Relaxed structures from a DFT study of one NO molecule in amorphous TiSi2O6

They can include metastable forms, forms that only their symmetry keeps from distorting, and reference structures, such as a clean host or a free molecule. Many lattices were held, and may come from another functional. Learned potentials proposed many of the starting structures, and made any amorphous part.

A cell of the film with one added NO (1 N, 73 O, 24 Si and 12 Ti atoms, net moment 1 μB), relaxed in r2SCAN+rVV10:
110
Lattice="11.8276 0.0643 -0.23 0.0642 11.7037 0.0183 -0.2289 0.0183 12.0015" pbc="T T T"
Ti 5.137 7.807 -0.077
Ti 2.197 4.882 0.013
Si 2.819 9.715 0.135
O 10.567 4.485 0.223
O 2.504 11.286 0.314
O 6.623 0.186 0.402
O 6.848 8.165 0.406
Ti 5.318 3.986 0.653
O 9.175 0.423 0.936
O 4.044 6.959 1.154
O 6.311 5.336 1.385
O 2.265 1.923 1.51
O 2.566 9.018 1.608
Si 7.784 11.732 1.622
Si 2 0.339 1.663
O 2.205 4.53 1.798
O 0.407 0.112 1.88
Ti 10.707 1.101 1.901
O 4.498 3.198 2.045
Ti 10.313 4.5 2.026
Ti 6.931 8.659 2.126
O 7.821 10.235 2.22
Si 2.894 3.163 2.345
Si 3.705 8.079 2.296
O 10.84 2.831 2.38
O 8.586 4.732 2.513
O 5.148 8.873 2.453
Si 7.217 5.573 2.727
O 7.37 1.072 2.79
O 7.563 7.158 2.912
O 2.959 11.491 2.906
O 11.335 5.635 3.003
O 10.079 0.487 3.5
O 3.311 7.561 3.768
O 2.661 2.975 3.918
O 5.257 0.11 3.995
O 6.391 5.118 4.045
Si 6.547 1.077 4.182
Si 3.786 11.377 4.285
O 10.703 8.118 4.5
O 0.644 1.388 4.56
O 6.193 2.593 4.554
Ti 11.036 6.323 4.648
O 0.348 10.378 4.784
Ti 11.191 0.307 4.893
O 3.639 9.905 4.917
Si 2.078 1.961 5.023
Si 3.771 8.308 5.148
Si 6.257 4.044 5.243
O 3.101 0.738 5.315
O 9.581 5.476 5.278
O 7.421 0.519 5.432
Si 11.276 9.355 5.361
O 5.323 7.991 5.524
O 10.146 10.404 5.938
O 4.874 4.188 6.091
O 0.5 6.057 6.142
O 7.491 4.251 6.292
O 1.871 2.751 6.38
O 2.866 7.757 6.359
O 6.278 10.193 6.514
Si 8.988 4.795 6.628
O 10.853 1.029 6.682
Si 6.134 8.627 6.775
O 0.279 8.671 6.836
Si 6.959 11.606 6.855
O 7.568 7.891 6.956
O 9.932 3.565 7.078
Ti 1.333 7.296 7.196
O 5.753 0.835 7.497
Ti 10.045 11.352 7.609
Si 4.575 4.367 7.678
N 1.696 11.113 7.68
O 9.035 5.923 7.809
O 8.24 11.405 7.818
Si 2.243 2.774 7.936
O 4.996 5.854 8.023
O 3.004 4.214 8.095
O 2.455 10.363 8.142
Ti 10.861 2.538 8.249
O 5.321 8.41 8.178
Si 8.233 7.233 8.301
O 3.338 1.638 8.366
O 5.395 3.231 8.517
Si 4.946 1.663 8.623
O 10.928 10.102 8.578
O 0.836 2.621 8.693
Si 5.484 7.015 8.994
O 1.298 7.251 9.027
O 10.227 0.94 9.148
O 9.058 8.363 9.08
O 7.052 6.781 9.319
O 10.427 3.502 9.735
Si 10.206 9.264 9.774
O 5.285 1.05 10.084
O 4.651 6.995 10.36
O 7.882 1.255 10.533
Si 0.93 7.724 10.537
O 11.193 8.194 10.466
Ti 9.51 0.592 10.849
O 9.666 10.451 10.773
O 1.71 9.083 10.962
Si 6.403 1.326 11.219
Si 11.028 3.408 11.235
O 0.799 3.656 11.422
O 1.313 6.523 11.55
O 3.693 4.456 11.583
O 4.143 9.444 11.739
O 10.674 1.863 11.759
O 6.167 2.791 11.861

A cell of the film with one added NO (1 N, 73 O, 24 Si and 12 Ti atoms, net moment 1 μB), relaxed in r2SCAN+rVV10:
110
Lattice="11.8276 0.0643 -0.23 0.0642 11.7037 0.0183 -0.2289 0.0183 12.0015" pbc="T T T"
Ti 5.135 7.81 -0.079
Ti 2.194 4.887 0.01
Si 2.814 9.719 0.131
O 10.572 4.481 0.226
O 2.504 11.291 0.309
O 6.625 0.192 0.404
O 6.844 8.174 0.404
Ti 5.315 3.99 0.653
O 9.18 0.423 0.934
O 4.048 6.967 1.16
O 6.313 5.338 1.382
O 2.263 1.927 1.516
O 2.561 9.021 1.603
Si 7.787 11.737 1.622
Si 2.004 0.341 1.662
O 2.199 4.536 1.793
O 0.412 0.109 1.881
Ti 10.71 1.096 1.904
O 4.493 3.206 2.048
Ti 10.316 4.499 2.028
Ti 6.926 8.668 2.124
O 7.822 10.241 2.221
Si 2.889 3.172 2.346
Si 3.703 8.09 2.296
O 10.829 2.826 2.386
O 8.59 4.746 2.513
O 5.143 8.889 2.452
Si 7.217 5.58 2.725
O 7.384 1.081 2.79
O 7.554 7.166 2.91
O 2.969 11.489 2.899
O 11.346 5.628 3.005
O 10.086 0.471 3.498
O 3.309 7.577 3.771
O 2.647 2.998 3.919
O 5.272 0.111 3.983
O 6.392 5.12 4.042
Si 6.557 1.081 4.18
Si 3.799 11.387 4.277
O 10.714 8.117 4.494
O 0.652 1.38 4.551
O 6.2 2.595 4.554
Ti 11.052 6.321 4.649
O 0.364 10.375 4.822
Ti 11.198 0.305 4.896
O 3.651 9.921 4.923
Si 2.08 1.967 5.017
Si 6.26 4.048 5.241
Si 3.771 8.322 5.15
O 3.122 0.761 5.297
O 9.6 5.471 5.282
O 7.426 0.52 5.432
Si 11.268 9.351 5.371
O 5.321 7.993 5.527
O 10.133 10.401 5.933
O 4.877 4.189 6.087
O 0.518 6.062 6.144
O 7.496 4.258 6.288
O 1.859 2.741 6.38
O 2.858 7.788 6.362
O 6.29 10.187 6.514
Si 8.996 4.79 6.628
O 10.87 1.017 6.683
Si 6.14 8.622 6.777
O 0.249 8.661 6.857
Si 6.961 11.605 6.854
O 7.57 7.878 6.955
O 9.93 3.552 7.077
Ti 1.332 7.307 7.207
O 5.75 0.83 7.493
Ti 10.044 11.344 7.609
Si 4.569 4.363 7.673
O 1.684 11.108 7.68
O 9.047 5.917 7.81
O 8.241 11.412 7.821
Si 2.24 2.764 7.934
O 4.974 5.853 8.021
O 2.998 4.204 8.089
N 2.451 10.347 8.11
O 5.33 8.405 8.181
Ti 10.861 2.53 8.253
Si 8.231 7.219 8.302
O 3.335 1.627 8.364
O 5.39 3.226 8.51
Si 4.944 1.656 8.619
O 10.905 10.09 8.581
O 0.838 2.604 8.698
Si 5.481 7.006 8.993
O 1.29 7.239 9.037
O 10.228 0.934 9.148
O 9.04 8.351 9.096
O 7.047 6.751 9.309
O 10.429 3.5 9.735
Si 10.189 9.257 9.781
O 5.288 1.049 10.081
O 4.653 6.991 10.361
O 7.885 1.26 10.536
Si 0.921 7.726 10.542
O 11.184 8.191 10.472
O 9.655 10.447 10.78
Ti 9.51 0.59 10.851
O 1.698 9.091 10.958
Si 6.403 1.329 11.218
Si 11.031 3.405 11.234
O 0.801 3.658 11.417
O 3.692 4.464 11.584
O 1.31 6.532 11.562
O 4.136 9.444 11.73
O 10.679 1.86 11.759
O 6.161 2.794 11.858

A cell of the film with one added NO (1 N, 73 O, 24 Si and 12 Ti atoms, net moment 1 μB), relaxed in r2SCAN+rVV10:
110
Lattice="11.8276 0.0643 -0.23 0.0642 11.7037 0.0183 -0.2289 0.0183 12.0015" pbc="T T T"
Ti 5.117 7.857 -0.076
Ti 2.197 4.883 -0.003
O 9.351 7.104 -0.014
O 10.601 4.478 0.206
Si 2.797 9.744 0.15
O 2.461 11.309 0.324
O 6.605 0.189 0.401
O 6.814 8.219 0.44
Ti 5.322 3.995 0.638
O 9.156 0.436 0.929
N 9.772 6.96 1.056
O 4.051 7.001 1.167
O 6.324 5.337 1.377
O 2.26 1.939 1.53
Si 7.702 0.049 1.604
O 2.533 9.032 1.614
Si 1.976 0.359 1.682
O 2.209 4.547 1.782
O 0.383 0.15 1.902
Ti 10.679 1.145 1.893
O 4.499 3.213 2.031
Ti 10.304 4.58 2.013
Ti 6.885 8.701 2.166
O 7.802 10.262 2.241
O 10.779 2.877 2.341
Si 2.898 3.185 2.345
Si 3.68 8.111 2.308
O 5.107 8.927 2.494
O 8.581 4.761 2.556
Si 7.198 5.588 2.738
O 7.346 1.102 2.781
O 7.527 7.18 2.911
O 2.942 11.489 2.91
O 11.386 5.582 3.079
O 10.06 0.528 3.501
O 3.28 7.582 3.777
O 2.677 3.015 3.922
O 5.241 0.13 3.996
O 6.361 5.136 4.048
Si 6.53 1.097 4.178
Si 3.771 11.391 4.291
O 0.632 1.451 4.542
O 10.775 8.134 4.495
O 6.172 2.61 4.56
Ti 11.062 6.331 4.685
O 0.375 10.431 4.772
Ti 11.196 0.347 4.872
O 3.651 9.919 4.932
Si 2.074 1.998 5.016
Si 3.781 8.319 5.148
Si 6.244 4.061 5.247
O 3.078 0.76 5.305
O 9.587 5.532 5.332
Si 11.322 9.39 5.346
O 7.413 0.534 5.42
O 5.339 7.975 5.484
O 10.167 10.414 5.918
O 4.87 4.212 6.105
O 0.517 6.085 6.19
O 7.491 4.26 6.281
O 1.877 2.783 6.378
O 2.909 7.765 6.383
O 6.35 10.145 6.463
Si 8.984 4.794 6.647
O 10.9 1.024 6.681
Si 6.159 8.588 6.741
O 0.353 8.744 6.823
Si 6.97 11.579 6.831
O 7.573 7.822 6.947
O 9.927 3.55 7.063
Ti 1.36 7.338 7.206
O 5.728 0.75 7.488
Ti 10.06 11.352 7.592
Si 4.59 4.339 7.701
O 8.255 11.407 7.794
Si 2.248 2.758 7.936
O 9.013 5.875 7.872
O 3.024 4.184 8.134
O 5.037 5.805 8.093
O 5.324 8.389 8.132
Ti 10.865 2.534 8.242
O 3.319 1.588 8.338
Si 8.234 7.215 8.319
O 5.403 3.162 8.486
Si 4.929 1.602 8.601
O 10.935 10.11 8.565
O 0.841 2.597 8.69
Si 5.486 7.028 9.004
O 1.321 7.272 9.032
O 10.213 0.944 9.137
O 9.081 8.36 9.05
O 7.052 6.83 9.364
O 10.444 3.504 9.724
Si 10.212 9.273 9.756
O 5.266 1.013 10.073
O 4.627 7.063 10.352
O 7.864 1.24 10.519
Si 0.941 7.738 10.538
O 11.204 8.21 10.456
Ti 9.497 0.591 10.839
O 9.66 10.448 10.76
O 1.719 9.093 10.967
Si 6.383 1.313 11.203
Si 11.047 3.396 11.224
O 0.821 3.638 11.406
O 3.702 4.489 11.574
O 1.299 6.527 11.551
O 10.671 1.855 11.744
O 6.144 2.787 11.827
O 4.13 9.498 11.772

A cell of the film with one added NO (1 N, 73 O, 24 Si and 12 Ti atoms, net moment 1 μB), relaxed in r2SCAN+rVV10:
110
Lattice="11.8276 0.0643 -0.23 0.0642 11.7037 0.0183 -0.2289 0.0183 12.0015" pbc="T T T"
O 6.29 2.626 -0.082
Ti 2.196 4.909 0.025
Si 2.814 9.759 0.124
O 10.553 4.512 0.225
O 2.478 11.325 0.312
O 6.618 0.058 0.41
O 6.839 8.165 0.408
Ti 5.314 3.971 0.646
O 9.161 0.402 0.932
O 4.034 6.993 1.107
O 6.289 5.299 1.437
O 2.238 1.952 1.546
O 2.553 9.046 1.587
Si 7.784 11.681 1.635
Si 1.98 0.365 1.673
O 2.194 4.568 1.812
O 0.385 0.136 1.883
Ti 10.685 1.124 1.885
O 4.475 3.227 2.048
Ti 10.304 4.521 2.031
Ti 6.919 8.642 2.136
Si 3.687 8.097 2.264
O 7.849 10.195 2.26
O 10.841 2.854 2.364
Si 2.877 3.199 2.363
O 5.133 8.879 2.446
O 8.581 4.723 2.543
O 7.346 1.04 2.779
Si 7.205 5.556 2.761
O 7.549 7.145 2.922
O 2.939 11.494 2.904
O 11.31 5.659 3.024
O 10.065 0.534 3.497
O 3.267 7.567 3.726
O 2.665 3.021 3.941
O 5.235 0.109 4.003
O 6.401 5.122 4.098
Si 6.531 1.067 4.176
Si 3.761 11.381 4.287
O 6.193 2.589 4.54
O 10.737 8.171 4.507
O 0.631 1.462 4.574
Ti 11.016 6.367 4.66
O 0.367 10.451 4.777
Ti 11.187 0.364 4.885
O 3.629 9.9 4.907
Si 2.081 1.999 5.037
Si 3.762 8.297 5.102
O 3.075 0.749 5.306
Si 6.275 4.021 5.27
O 9.557 5.55 5.321
O 7.409 0.52 5.43
O 5.325 7.955 5.413
Si 11.312 9.415 5.356
O 10.168 10.444 5.935
O 4.911 4.158 6.147
O 0.477 6.107 6.157
O 7.526 4.196 6.303
O 2.894 7.732 6.336
O 1.907 2.782 6.405
O 6.348 10.116 6.425
O 10.89 1.057 6.693
Si 8.994 4.805 6.651
Si 6.141 8.558 6.675
O 0.353 8.759 6.819
Si 6.966 11.541 6.829
O 7.564 7.813 6.886
O 9.989 3.605 7.072
Ti 1.347 7.338 7.182
O 5.704 0.675 7.5
Ti 10.061 11.389 7.608
Si 4.651 4.276 7.748
O 8.248 11.381 7.798
O 8.992 5.898 7.867
Si 2.273 2.745 7.964
O 5.274 8.33 8.04
O 3.079 4.156 8.172
O 5.186 5.708 8.164
Ti 10.886 2.569 8.26
Si 8.254 7.276 8.269
O 3.31 1.542 8.36
O 5.42 3.067 8.523
Si 4.917 1.518 8.624
O 10.998 10.188 8.577
O 0.864 2.604 8.716
O 9.154 8.422 8.925
Si 5.51 7.032 8.984
O 1.315 7.283 9.01
O 10.175 0.997 9.145
O 7.087 6.992 9.362
O 10.483 3.548 9.734
Si 10.246 9.309 9.723
O 7.722 4.162 9.833
O 5.24 0.906 10.093
O 4.627 7.086 10.314
O 11.206 8.231 10.438
O 7.822 1.221 10.547
Si 0.943 7.751 10.521
O 9.65 10.464 10.728
Ti 9.471 0.602 10.84
N 7.225 4.662 10.757
O 1.728 9.106 10.946
Si 6.34 1.207 11.239
Si 11.03 3.43 11.25
O 0.803 3.662 11.467
O 1.303 6.541 11.53
O 3.687 4.475 11.592
O 4.147 9.511 11.745
O 10.628 1.888 11.756
Ti 4.9 7.882 11.894

A cell of the film with one added NO (1 N, 73 O, 24 Si and 12 Ti atoms, net moment 1 μB), relaxed in r2SCAN+rVV10:
110
Lattice="11.8276 0.0643 -0.23 0.0642 11.7037 0.0183 -0.2289 0.0183 12.0015" pbc="T T T"
O 6.292 2.654 -0.108
Ti 2.203 4.897 0.018
Si 2.804 9.751 0.127
O 10.596 4.5 0.24
O 2.468 11.318 0.314
O 6.603 0.087 0.416
O 6.833 8.18 0.402
Ti 5.299 3.944 0.674
O 9.159 0.405 0.941
O 4.045 6.993 1.121
O 6.304 5.283 1.404
O 2.211 1.946 1.546
O 2.552 9.041 1.592
Si 7.774 11.696 1.635
Si 1.97 0.356 1.675
O 2.193 4.561 1.805
O 0.38 0.112 1.896
Ti 10.684 1.109 1.903
Ti 10.318 4.511 2.04
O 4.459 3.193 2.073
Ti 6.914 8.652 2.131
Si 3.692 8.1 2.272
O 7.835 10.21 2.26
O 10.832 2.838 2.387
Si 2.856 3.187 2.368
O 8.59 4.733 2.527
O 5.132 8.892 2.451
Si 7.208 5.556 2.737
O 7.347 1.059 2.778
O 7.539 7.145 2.903
O 2.947 11.501 2.901
O 11.335 5.649 3.021
O 10.054 0.505 3.505
O 3.278 7.573 3.737
O 2.623 3.024 3.943
O 5.242 0.119 4.005
O 6.392 5.12 4.069
Si 6.537 1.078 4.178
Si 3.767 11.391 4.285
O 6.197 2.598 4.548
O 10.718 8.143 4.526
O 0.62 1.422 4.566
Ti 11.029 6.342 4.662
O 0.352 10.418 4.794
Ti 11.174 0.334 4.895
O 3.623 9.913 4.907
Si 2.057 1.986 5.034
Si 3.76 8.313 5.112
O 3.079 0.76 5.303
Si 6.263 4.038 5.26
O 9.579 5.487 5.289
O 7.423 0.53 5.425
O 5.323 7.986 5.438
Si 11.293 9.387 5.375
O 10.153 10.426 5.949
O 4.889 4.165 6.124
O 0.49 6.086 6.16
O 7.501 4.243 6.304
O 2.885 7.751 6.342
O 1.856 2.761 6.401
O 6.302 10.173 6.45
Si 8.989 4.808 6.644
O 10.88 1.043 6.699
Si 6.131 8.61 6.696
O 0.328 8.729 6.842
Si 6.962 11.584 6.834
O 7.565 7.879 6.889
O 9.945 3.59 7.102
Ti 1.348 7.323 7.189
O 5.729 0.772 7.486
Ti 10.05 11.378 7.62
Si 4.602 4.318 7.717
O 9.036 5.956 7.807
O 8.238 11.396 7.806
Si 2.246 2.752 7.954
O 3.029 4.179 8.132
O 5.081 5.778 8.095
O 5.279 8.382 8.071
Ti 10.867 2.552 8.267
Si 8.245 7.288 8.255
O 3.312 1.577 8.354
O 5.386 3.147 8.54
Si 4.921 1.581 8.622
O 10.977 10.166 8.585
O 0.845 2.6 8.72
Si 5.492 7.045 8.966
O 1.328 7.267 9.017
O 9.107 8.427 8.976
O 10.182 0.981 9.156
O 7.066 6.926 9.307
N 7.833 4.037 9.726
Si 10.236 9.292 9.741
O 10.466 3.535 9.753
O 5.25 0.944 10.077
O 4.641 7.068 10.319
O 11.198 8.198 10.43
Si 0.94 7.737 10.523
O 7.834 1.184 10.56
O 7.767 4.615 10.736
O 9.672 10.45 10.76
Ti 9.483 0.585 10.862
O 1.709 9.099 10.955
Si 6.346 1.226 11.233
Si 11.05 3.411 11.258
O 0.822 3.645 11.447
O 1.31 6.531 11.535
O 3.699 4.467 11.598
O 4.134 9.502 11.737
O 10.649 1.874 11.771
Ti 4.896 7.879 11.894

A cell of the film with one added NO (1 N, 73 O, 24 Si and 12 Ti atoms, net moment 1 μB), relaxed in r2SCAN+rVV10:
110
Lattice="11.8276 0.0643 -0.23 0.0642 11.7037 0.0183 -0.2289 0.0183 12.0015" pbc="T T T"
Ti 2.223 4.863 0.037
Ti 5.169 7.803 -0.024
O 10.603 4.471 0.244
Si 2.838 9.695 0.174
O 2.505 11.263 0.341
O 6.62 0.233 0.445
O 6.871 8.107 0.511
Ti 5.347 4.003 0.677
O 9.181 0.407 0.958
O 4.046 6.942 1.175
O 6.332 5.351 1.421
O 2.297 1.9 1.545
O 2.556 8.99 1.639
Si 2.016 0.318 1.694
Si 7.785 11.74 1.655
O 2.236 4.508 1.821
O 0.42 0.104 1.907
Ti 10.714 1.084 1.921
Ti 10.339 4.492 2.046
O 4.532 3.184 2.054
Ti 6.928 8.649 2.21
O 7.799 10.242 2.248
Si 3.695 8.051 2.324
O 10.833 2.815 2.401
Si 2.931 3.144 2.369
O 8.615 4.747 2.53
O 5.136 8.844 2.507
O 7.393 1.08 2.83
Si 7.242 5.576 2.764
O 2.976 11.455 2.929
O 11.37 5.61 3.038
O 7.58 7.155 2.998
O 10.098 0.466 3.522
O 3.293 7.527 3.794
O 2.71 2.962 3.945
O 5.278 0.083 4.013
O 6.413 5.086 4.065
Si 6.56 1.058 4.216
Si 3.808 11.345 4.307
O 10.773 8.107 4.532
O 0.67 1.39 4.558
O 6.184 2.566 4.601
Ti 11.071 6.306 4.679
O 0.405 10.385 4.813
Ti 11.228 0.303 4.905
O 3.676 9.871 4.937
Si 2.109 1.942 5.037
Si 3.801 8.272 5.158
O 3.119 0.711 5.329
Si 6.271 4.025 5.269
O 9.614 5.467 5.317
Si 11.34 9.352 5.386
O 7.436 0.5 5.463
O 5.366 7.937 5.479
O 10.192 10.385 5.951
O 4.889 4.201 6.111
O 0.534 6.054 6.177
O 7.514 4.227 6.309
O 1.893 2.72 6.4
O 2.93 7.725 6.398
O 6.346 10.125 6.481
O 10.927 0.997 6.706
Si 9.012 4.763 6.653
Si 6.183 8.559 6.732
O 7.613 7.826 6.948
O 0.368 8.695 6.858
Si 6.984 11.547 6.875
O 9.952 3.524 7.088
Ti 1.381 7.288 7.221
O 5.759 0.75 7.524
Ti 10.084 11.329 7.622
Si 4.597 4.317 7.704
O 8.279 11.365 7.824
O 9.057 5.871 7.853
Si 2.265 2.724 7.957
O 3.031 4.158 8.129
O 5.038 5.776 8.116
O 5.334 8.327 8.11
Ti 10.886 2.515 8.273
Si 8.276 7.204 8.313
O 3.345 1.567 8.374
O 5.421 3.157 8.495
Si 4.955 1.6 8.631
O 10.969 10.093 8.592
O 0.862 2.574 8.719
Si 5.517 6.989 9.015
O 1.337 7.228 9.049
O 9.122 8.337 9.064
O 10.234 0.928 9.163
O 7.089 6.803 9.347
N 5.969 10.294 9.548
O 10.463 3.492 9.753
Si 10.248 9.249 9.783
O 5.292 1.069 10.128
O 6.753 9.873 10.306
O 4.69 7.048 10.38
O 11.236 8.187 10.485
O 7.893 1.232 10.552
Si 0.969 7.705 10.558
O 9.709 10.434 10.787
Ti 9.526 0.572 10.867
O 1.769 9.05 10.979
Si 6.424 1.358 11.249
Si 11.058 3.389 11.255
O 0.831 3.628 11.448
O 3.725 4.465 11.601
O 1.328 6.497 11.571
O 10.686 1.846 11.775
O 4.176 9.443 11.828
O 6.216 2.836 11.864

A cell of the film with one added NO (1 N, 73 O, 24 Si and 12 Ti atoms, net moment 1 μB), relaxed in r2SCAN+rVV10:
110
Lattice="11.8276 0.0643 -0.23 0.0642 11.7037 0.0183 -0.2289 0.0183 12.0015" pbc="T T T"
N 9.388 7.286 -0.059
Ti 2.165 4.914 -0.02
Si 2.77 9.767 0.12
O 10.555 4.518 0.181
O 2.439 11.333 0.3
O 6.579 0.207 0.378
O 6.794 8.223 0.423
Ti 5.29 4.018 0.616
O 9.129 0.455 0.906
O 9.796 7.118 1.022
O 4.015 7.02 1.141
O 6.289 5.362 1.355
O 2.228 1.964 1.51
Si 7.675 0.066 1.581
O 2.5 9.055 1.583
Si 1.949 0.382 1.657
O 2.177 4.574 1.764
O 0.355 0.172 1.871
Ti 10.651 1.164 1.869
O 4.467 3.237 2.009
Ti 10.277 4.59 1.987
Ti 6.854 8.72 2.147
O 7.776 10.279 2.218
O 10.757 2.899 2.326
Si 2.866 3.211 2.325
Si 3.645 8.133 2.28
O 8.557 4.804 2.516
O 5.073 8.95 2.46
Si 7.168 5.614 2.714
O 7.319 1.119 2.759
O 7.475 7.206 2.912
O 2.911 11.512 2.888
O 11.342 5.631 3.03
O 10.036 0.553 3.477
O 3.245 7.607 3.749
O 2.646 3.043 3.902
O 5.214 0.141 3.971
O 6.339 5.142 4.022
Si 6.502 1.109 4.155
Si 3.742 11.412 4.267
O 0.609 1.473 4.522
O 6.139 2.62 4.54
O 10.734 8.164 4.475
Ti 11.024 6.36 4.648
O 0.345 10.454 4.75
Ti 11.17 0.371 4.851
O 3.615 9.942 4.911
Si 2.05 2.023 4.995
Si 3.746 8.342 5.122
Si 6.221 4.072 5.224
O 3.056 0.787 5.28
O 9.556 5.551 5.298
Si 11.289 9.416 5.325
O 7.387 0.549 5.397
O 5.303 7.998 5.456
O 10.139 10.444 5.899
O 4.849 4.23 6.085
O 0.48 6.111 6.152
O 7.471 4.267 6.255
O 1.851 2.806 6.359
O 2.875 7.783 6.356
O 6.328 10.161 6.442
Si 8.961 4.814 6.617
O 10.88 1.051 6.66
Si 6.128 8.604 6.713
O 0.321 8.767 6.799
Si 6.947 11.595 6.809
O 7.538 7.831 6.912
O 9.913 3.578 7.034
Ti 1.325 7.357 7.176
O 5.701 0.764 7.466
Ti 10.039 11.382 7.573
Si 4.574 4.356 7.682
O 8.987 5.897 7.841
O 8.232 11.431 7.773
Si 2.226 2.783 7.916
O 3.007 4.206 8.113
O 5.033 5.818 8.077
O 5.294 8.405 8.105
Ti 10.844 2.566 8.221
O 3.294 1.608 8.315
Si 8.212 7.239 8.285
O 5.383 3.175 8.465
O 10.923 10.148 8.547
Si 4.903 1.616 8.578
O 0.82 2.627 8.674
Si 5.47 7.049 8.983
O 1.29 7.294 9.004
O 9.068 8.396 8.987
O 10.185 0.98 9.115
O 7.038 6.868 9.343
O 10.416 3.54 9.698
Si 10.184 9.301 9.725
O 5.236 1.026 10.052
O 4.609 7.079 10.331
O 11.173 8.233 10.425
O 7.833 1.267 10.498
Si 0.913 7.764 10.509
O 9.626 10.476 10.727
Ti 9.466 0.619 10.814
O 1.686 9.123 10.937
Si 6.351 1.333 11.182
Si 11.007 3.433 11.202
O 0.781 3.672 11.394
O 1.271 6.558 11.525
O 3.667 4.512 11.554
O 10.631 1.892 11.722
O 4.102 9.512 11.743
O 6.107 2.806 11.807
Ti 4.864 7.891 11.906

A cell of the film with one added NO (1 N, 73 O, 24 Si and 12 Ti atoms, net moment 1 μB), relaxed in r2SCAN+rVV10:
110
Lattice="11.4199 -0.3749 0.1033 -0.3568 11.3142 0.1828 0.1033 0.1897 11.7594" pbc="T T T"
O 1.388 9.586 0.256
O 0.368 4.196 0.445
O 3.031 7.482 0.45
O 7.395 3.626 0.612
O 9.396 9.766 0.746
O 4.351 0.835 0.809
O 10.207 7.299 0.776
Si 2.79 9.031 0.824
O 6.223 10.899 0.822
O 8.958 1.267 1.023
Si 3.514 2.177 1.01
O 4.418 3.363 1.667
O 5.146 5.984 1.715
O 7.816 6.728 1.814
O 2.274 1.814 1.992
Si 0.609 4.707 1.962
Ti 9.139 10.978 2.006
O 2.153 5.248 2.094
Ti 7.454 2.838 2.207
Ti 9.647 6.706 2.421
O 2.797 9.21 2.423
Si 6.261 11.095 2.449
O 10.869 5.354 2.504
O 6.533 1.351 2.64
Ti 3.772 4.702 2.754
O 10.875 -0.036 2.937
O 0.514 3.428 2.983
Ti 6.662 6.208 3.033
O 7.702 10.529 2.961
O 5.083 10.281 3.126
O 8.995 2.961 3.195
Si 1.813 2.529 3.38
O 6.831 4.196 3.379
O 10.187 8.021 3.557
Si 3.625 9.846 3.655
O 3.014 3.466 3.909
O 8.573 5.906 4.033
O 6.356 7.678 4.073
O 4.662 5.537 4.18
O 2.805 11.073 4.272
Ti 8.457 4.171 4.423
Ti 11.402 -0.069 4.632
O 1.403 1.502 4.585
O 3.972 8.706 4.764
N 10.803 4.084 5.117
Si 10.657 8.121 5.103
O -0.03 9.941 5.195
Si 5.43 8.186 5.309
O 0.349 7.369 5.365
Si 4.205 5.687 5.74
O 10.161 0.502 5.801
Ti 3.19 0.603 5.765
O 2.61 5.996 5.776
O 11.271 3.345 5.879
O 4.91 0.172 6.069
O 8.226 3.591 6.131
O 9.365 8.077 6.11
O 6.14 9.361 6.187
O 5.077 6.939 6.293
Si 1.459 6.895 6.457
O 3.065 2.248 6.595
O 4.603 4.396 6.598
O 2.062 10.78 7.104
O 2.12 8.145 7.216
Si 5.362 10.409 7.17
Si 9.989 0.414 7.416
Si 4.078 3.138 7.464
O 0.686 5.948 7.513
Si 8.682 3.284 7.643
O 8.992 1.667 7.817
O 5.328 2.2 7.9
Ti 9.004 8.369 7.859
Si 2.608 9.492 7.943
O 9.858 4.325 8.045
O 4.228 9.588 8.021
O 9.216 10.217 8.037
O 11.398 0.81 8.143
O 6.424 11.202 8.105
Si 10.791 5.57 8.545
O 10.089 7.032 8.509
O 7.406 7.773 8.513
O 7.466 3.422 8.683
O 3.413 3.717 8.834
Ti 6.53 1.394 8.937
O 1.982 9.493 9.429
Si 0.222 1.465 9.616
O 0.592 3.011 9.931
O 5.406 0.587 10.118
O 11.253 5.219 10.06
Si 7.315 7.318 10.094
O 1.315 0.427 10.177
Si 3.95 3.899 10.341
O 7.623 5.724 10.264
O 5.55 3.572 10.436
O 10.225 0.795 10.493
O 7.705 1.795 10.51
Ti 7.298 3.963 10.543
O 10.919 9.118 10.47
Si 0.986 10.122 10.522
O 5.879 7.566 10.813
O 8.472 8.25 10.751
Si 11.256 3.825 10.855
O 3.833 5.424 10.86
O 9.683 3.324 10.96
Si 9.151 1.777 11.187
O 3.128 2.901 11.318
Si 5.277 0.02 11.609
Si 9.8 8.661 11.563
Ti 4.606 6.731 11.823
O 4.106 9.953 11.806
